{"compound": "tetragonal Pd₅GaAs", "space_group": "P4/mmm, no. 123", "system": "r2SCAN structure", "method": "r2SCAN + spin-orbit coupling", "product ρλ of resistivity and mean free path (constant mean free path, along a) [×10⁻¹⁶ Ω m²]": 41.4, "product ρλ of resistivity and mean free path (constant mean free path, along c) [×10⁻¹⁶ Ω m²]": 31.5, "product ρλ of resistivity and mean free path (constant mean free path, from the conductivity's mean over directions) [×10⁻¹⁶ Ω m²]": 37.4}
{"compound": "orthorhombic Ba₂BiSb₂", "space_group": "Immm, no. 71", "system": "r2SCAN structure, axes a < b < c", "method": "HSE06", "remark": "without dispersion, so weakly bound layers or chains may lie too far apart", "product ρλ of resistivity and mean free path (constant mean free path, along a) [×10⁻¹⁶ Ω m²]": 35.2, "product ρλ of resistivity and mean free path (constant mean free path, along b) [×10⁻¹⁶ Ω m²]": 13.0, "product ρλ of resistivity and mean free path (constant mean free path, along c) [×10⁻¹⁶ Ω m²]": 385, "product ρλ of resistivity and mean free path (constant mean free path, from the conductivity's mean over directions) [×10⁻¹⁶ Ω m²]": 27.9}
{"compound": "cubic CaTl₃", "space_group": "Pm-3m, no. 221", "system": "r2SCAN structure", "method": "LAK", "product ρλ of resistivity and mean free path (constant mean free path) [×10⁻¹⁶ Ω m²]": 10.0}
{"compound": "hexagonal close-packed lead", "system": "r2SCAN structure", "method": "LAK", "product ρλ of resistivity and mean free path (constant mean free path, along a) [×10⁻¹⁶ Ω m²]": 9.10, "product ρλ of resistivity and mean free path (constant mean free path, along c) [×10⁻¹⁶ Ω m²]": 7.92, "product ρλ of resistivity and mean free path (constant mean free path, from the conductivity's mean over directions) [×10⁻¹⁶ Ω m²]": 8.67}
{"compound": "hexagonal MgCo₆Ge₆", "space_group": "P6/mmm, no. 191", "system": "r2SCAN structure", "method": "r²SCAN", "product ρλ of resistivity and mean free path (constant mean free path, along a) [×10⁻¹⁶ Ω m²]": 55.4, "product ρλ of resistivity and mean free path (constant mean free path, along c) [×10⁻¹⁶ Ω m²]": 6.87, "product ρλ of resistivity and mean free path (constant mean free path, from the conductivity's mean over directions) [×10⁻¹⁶ Ω m²]": 16.5}
{"compound": "α′-Ag₃In", "space_group": "Pm-3m, no. 221", "method": "TASK", "remark": "not checked against measurements", "product ρλ of resistivity and mean free path (constant mean free path) [×10⁻¹⁶ Ω m²]": 9.07}
{"compound": "LuRe2", "space_group": "P63/mmc", "system": "r2SCAN structure", "method": "r²SCAN", "product ρλ of resistivity and mean free path (constant mean free path, along a) [×10⁻¹⁶ Ω m²]": 14.5, "product ρλ of resistivity and mean free path (constant mean free path, along c) [×10⁻¹⁶ Ω m²]": 10.2, "product ρλ of resistivity and mean free path (constant mean free path, from the conductivity's mean over directions) [×10⁻¹⁶ Ω m²]": 12.7}
{"compound": "cubic Hf₃Au₂Al", "space_group": "Fd-3m, no. 227", "system": "r2SCAN structure", "method": "r²SCAN", "product ρλ of resistivity and mean free path (constant mean free path) [×10⁻¹⁶ Ω m²]": 30.4}